## Zn4SeS3 (P-43m), interstitial Al, an ordered alloy
DD-RSH-CAM results
dNN(Al–S) at q = +3: 2.23 Å
dNN(Al–S) at q = -1: 2.20 Å